When Sr3Pt3Zn2 (Cmcm) is calculated with DFT-r2SCAN, the density of states at the Fermi level is 0.35 per eV per atom.
We ran r2SCAN+rVV10 on La4GeSb2Se (P2/m) and found that its density of states at the Fermi level is 0.12 per eV per atom.
We ran DFT-r2SCAN on Hf2PdAl (P4/nmm) and found that its density of states at the Fermi level is 0.57 per eV per atom.
We ran DFT-r2SCAN on La2Cu7Al (P-4m2) and found that its density of states at the Fermi level is 0.50 per eV per atom.
When Mg2HfZn9 (R-3m) is calculated with DFT-r2SCAN, the density of states at the Fermi level is 0.35 per eV per atom.
We ran r2SCAN+rVV10 on 1T-VS2 and found that its density of states at the Fermi level is 0.15 per eV per atom.
We ran DFT-r2SCAN on TiCo6Al5 (Cmmm) and found that its density of states at the Fermi level is 0.25 per eV per atom.
We ran DFT-r2SCAN on SrIr6In12 (R-3m) and found that its density of states at the Fermi level is 0.35 per eV per atom.
We ran DFT-r2SCAN on BaNb3S6 (P63/mcm) and found that its density of states at the Fermi level is 0.37 per eV per atom.
We ran DFT-r2SCAN on Nb11Co4Ir9 (Cmmm) and found that its density of states at the Fermi level is 0.47 per eV per atom.
When Ba8Ta7O24 (P3m1) is calculated with DFT-r2SCAN, the density of states at the Fermi level is 0.12 per eV per atom.
When YMgAuGa (F-43m) is calculated with DFT-r2SCAN, the density of states at the Fermi level is 0.29 per eV per atom.
We ran DFT-r2SCAN on Ti2Zn17 (R-3m) and found that its density of states at the Fermi level is 0.32 per eV per atom.
We ran DFT-r2SCAN on NiRh4ZnAl2 (P4/mmm) and found that its density of states at the Fermi level is 0.35 per eV per atom.
We ran DFT-r2SCAN on PtZnGa (P42/mmc) and found that its density of states at the Fermi level is 0.37 per eV per atom.
We ran DFT-r2SCAN on Ni5Zn2Si (I4/mmm) and found that its density of states at the Fermi level is 0.51 per eV per atom.